Simulation summary

## Cu2HfGe [Cmcm]
r2SCAN results
E_f: -0.3 eV/atom

## Pu2RuPt3Si4 [P-4m2]
r2SCAN results
E_f: -1.0 eV/atom

## Cu3Al [P6_3/mmc]
r2SCAN results
E_f: -0.2 eV/atom
experiment: Cu3Al (phase not stated): formation enthalpy = -16.8 kcal/mol (298 K)

## CaCrAs2O7 [P2_1/c]
r2SCAN+U results
E_f: -2.0 eV/atom

## Mo3Rh5 [Amm2]
r2SCAN results
E_f: -0.2 eV/atom

## Sr5Ti2N6 [P-1]
r2SCAN results
E_f: -1.3 eV/atom

## MgMnGa2 [P4/mmm]
r2SCAN results
E_f: -0.1 eV/atom

## Pd6Ag2Sn [C2/m]
r2SCAN results
E_f: -0.2 eV/atom

## Ag2BeBr4 [I-42m]
r2SCAN+rVV10 results
E_f: -0.7 eV/atom

## Hf2Sb [I4/mmm]
r2SCAN results
E_f: -0.5 eV/atom

## Rb2TbErTe4 [P2/m]
r2SCAN+rVV10 results
E_f: -1.6 eV/atom

## ScRh2Cu [P4/mmm]
r2SCAN results
E_f: -0.6 eV/atom

## Y2Ni2Te [P-6m2]
r2SCAN results
E_f: -0.9 eV/atom

## Cs3GeSe3 [C2/m]
r2SCAN+rVV10 results
E_f: -1.2 eV/atom

## SbO2H5Cl6 [C2/c]
r2SCAN+rVV10 results
E_f: -1.0 eV/atom

## Cs2TiSe3 [Cmcm]
r2SCAN+rVV10 results
E_f: -1.5 eV/atom

## Ca2P [Fm-3m]
r2SCAN+rVV10 results
E_f: -1.1 eV/atom

## La3Ce2NpN6 [C2/m]
r2SCAN results
E_f: -1.6 eV/atom

## RbAlP2O7 [P-1]
r2SCAN results
E_f: -2.7 eV/atom

## Rb2CaCd2Te4 [C2/m]
r2SCAN+rVV10 results
E_f: -1.1 eV/atom

## Cu2HgSiSe3S [Cm]
r2SCAN results
E_f: -0.4 eV/atom

## Ni(NO3)3 [Ima2]
r2SCAN+U results
E_f: -0.4 eV/atom

## LaRh3B2 [P6/mmm]
r2SCAN results
E_f: -0.7 eV/atom

## ScUO4 [P2_1/c]
r2SCAN+U results
E_f: -3.7 eV/atom